| formula | symmetry | system | functional | mean nearest-neighbour distance [Å] | extent of the slab's atomic coordinates along the surface normal [Å] | min. internuclear distance [Å] |
|---|---|---|---|---|---|---|
| tetragonal BNi₂ | I4/mcm | (101) facet, 6.4 Å thick | PBEsol | 2.018 | 5.168 | 1.973 |